Simulation summary

formula  case  method  result
hydroxylated α-cristobalite SiO$_{2}$(101) (single silanols, 4.9 OH/nm²)  C atom (in a molecule with no bond to the surface; bonded to 3 C and Ru; one of 3 alike) of intact adsorbed (2,4-dimethylpentadienyl)(ethylcyclopentadienyl)ruthenium, coverage 0.61 per nm²  r2SCAN on r2SCAN+rVV10 geometries  C Bader charge (ground state) -0.15 e; atoms-in-molecules (AIM) charge on C with the core vacancy present and its charge counted -1.19 e; gain in QTAIM electron population of the adsorbate due to the core hole (exaggerates the charge transfer) 0.06; CLS_max − CLS_min for C 1s over like atoms (initial state) 0.19 eV
Ru(0001)-p(2×2)-O (θ = 1/4, hcp sites)  C atom (bonded to 2 H, C and S) of intact adsorbed HexSH, coverage 0.99 per nm²  r2SCAN on r2SCAN+rVV10 geometries  C Bader charge (ground state) -0.10 e; atoms-in-molecules (AIM) charge on C with the core vacancy present and its charge counted -1.08 e; gain in QTAIM electron population of the adsorbate due to the core hole (exaggerates the charge transfer) 0.56
pristine Mo(110)  C atom (bonded to 4 C) of intact adsorbed tBuCOOH, coverage 0.89 per nm²  r2SCAN on r2SCAN+rVV10 geometries  C Bader charge (ground state) 0.11 e; atoms-in-molecules (AIM) charge on C with the core vacancy present and its charge counted -0.98 e; gain in QTAIM electron population of the adsorbate due to the core hole (exaggerates the charge transfer) 0.46